First-principles data

crystal  space group  functional  density ρ [g/cm3]  energy above the lowest-energy combination of other phases [meV per atom]  cohesive energy per atom [eV atom⁻¹]
CuHfKSe₃  Cmcm, No. 63  r2SCAN+rVV10  6.13  -28  4.60
CsMo3O8  P-3m1  r²SCAN  3.88  28  5.51
Cd₃MnS₄  P4̄3m, No. 215  r²SCAN  4.42  12  3.16
K₂O₄Tc  I4/mmm, No. 139  r²SCAN  3.93  79  4.53